DFT results

CuNi₄ (110) surface (I4/m), 11.7 Å film
functional: HSE12s
remark: doubtful: it includes the strain energy of another functional's geometry
γ_surf: 0.43 J m-2

ordered In₀.₈Al₀.₂As (100) surface (I4̄), 9.5 Å film
functional: BEEF-vdW
remark: doubtful: it includes the strain energy of another functional's geometry
γ_surf: 0.67 J m-2

ordered Sn₁.₅Ge₂.₅C (100) surface (Imm2), 7.7 Å film
functional: rev-vdW-DF2
γ_surf: 0.67 J m-2

Ti₃Hf₃Ge₂Si (101̄0) surface (P6̄2m), 12.1 Å film
functional: r2SCAN+SOC
γ_surf: 2.35 J m-2

ordered Hf₀.₅Zr₀.₅B₂ (112̄0) surface (P6/mmm), 9.4 Å film
functional: HISS+SOC
remark: doubtful: it includes the strain energy of another functional's geometry
γ_surf: 4.09 J m-2

Nb₉Ta₂ (001) surface (C2/m), 6.2 Å film
functional: PET-OMat-S (machine-learned potential)
γ_surf: 2.42 J m-2

Ti₂FeSi₂ (010) surface (C2/m), 3.7 Å film
functional: GGA-PBEsol
γ_surf: 2.57 J m-2

Au₃Sc (100) surface (Pmmn), 9.6 Å film
functional: WC
γ_surf: 1.48 J m-2

RbBr₂Cl (010) surface (Cm), 10.2 Å film
functional: r²SCAN
remark: doubtful: it includes the strain energy of another functional's geometry
γ_surf: 0.11 J m-2

Mo₃V₂ (101̄1) surface (R3̄m), 7.2 Å film
functional: PET-OMAD-S (machine-learned potential)
γ_surf: 3.29 J m-2

BiSn₅Se₆ (010) surface (C2/m), 6.2 Å film
functional: r2SCAN+SOC
remark: doubtful: it includes the strain energy of another functional's geometry
γ_surf: 0.45 J m-2

Sc6Sn2Si (P-62m), (10-10) surface, 6.6 Å film
functional: GGA-PBEsol
γ_surf: 1.44 J m-2

SrIn5 (P6/mmm), (11-20) surface, 10.3 Å film
functional: r2SCAN+SOC
γ_surf: 0.53 J m-2

Ga₂Co₃Fe (110) surface (P4/mmm), 4.0 Å film
functional: HSE12s
remark: doubtful: it includes the strain energy of another functional's geometry
γ_surf: 1.04 J m-2

ordered Cd₀.₄Zn₀.₆Se (100) surface (I4̄m2), 8.2 Å film
functional: r2SCAN+D3(BJ)-ATM
remark: doubtful: it includes the strain energy of another functional's geometry
γ_surf: 0.48 J m-2

V (vanadium) (Fd3̄m), (111) facet, 9.9 Å film
functional: EAM (force field)
γ_surf: 2.46 J m-2
measured: V (bcc, Im-3m): mean surface energy 2.5 J/m²

MgYCuP2 (P3m1), (11-20) surface, 4.0 Å film
functional: PET-OMat-S (machine-learned potential)
γ_surf: 0.87 J m-2

NaGeP (112̄0) surface (P6₃mc), 7.2 Å film
functional: r²SCAN
γ_surf: 0.78 J m-2

AgLa₂P₂O (110) surface (C2/m), 8.0 Å film
functional: GGA-PBEsol
γ_surf: 1.13 J m-2

Cu₂SiS₃ (010) surface (Imm2), 10.8 Å film
functional: r2SCAN+D4
γ_surf: 0.49 J m-2

Sn₂RuLa₆ (101̄0) surface (P6̄2m), 21.8 Å film
functional: HSE
remark: doubtful: it includes the strain energy of another functional's geometry
γ_surf: 0.84 J m-2

AgTi₂ (100) surface (I4/mmm), 5.8 Å film
functional: HSE
remark: doubtful: it includes the strain energy of another functional's geometry
γ_surf: 1.97 J m-2

CoAsS (cobalt sulfarsenide) (Pca2₁), (010) facet, 16.5 Å film
functional: MACE-MPA-0 (machine-learned potential)
γ_surf: 1.20 J m-2

ordered In₀.₆Ga₀.₄P₀.₈Sb₀.₂ (112̄0) surface (R3m), 8.2 Å film
functional: vdW-DF3-opt2
remark: doubtful: it includes the strain energy of another functional's geometry
γ_surf: 0.56 J m-2

NbTiSi₄ (110) surface (F222), 8.3 Å film
functional: r²SCAN
remark: doubtful: it includes the strain energy of another functional's geometry
γ_surf: 2.48 J m-2

MnCaSb₂ (100) surface (P4/nmm), 10.7 Å film
functional: CHGNet 0.3.0 (machine-learned potential)
remark: not the ground state
γ_surf: 0.50 J m-2

Ga₅ZnLa₆ (001) surface (Immm), 7.9 Å film
functional: PET-MAD-S 1.6 (machine-learned potential)
γ_surf: 0.87 J m-2

Rh₄Zr₃Mg (112̄0) surface (R3̄m), 9.1 Å film
functional: HSE
remark: doubtful: it includes the strain energy of another functional's geometry
γ_surf: 1.53 J m-2

Al₂CuTi (112̄0) surface (R3̄m), 7.1 Å film
functional: HSE
remark: doubtful: it includes the strain energy of another functional's geometry
γ_surf: 1.31 J m-2

CaLa2Zn (P4mm), (110) surface, 7.7 Å film
functional: GGA-PBEsol
γ_surf: 0.76 J m-2

Al₂NiPd₃Zr₂ (112̄0) surface (P3m1), 8.4 Å film
functional: HISS
remark: doubtful: it includes the strain energy of another functional's geometry
γ_surf: 1.94 J m-2

RuIr (P-6m2), (11-20) surface, 5.4 Å film
functional: HSE
remark: doubtful: it includes the strain energy of another functional's geometry
γ_surf: 3.59 J m-2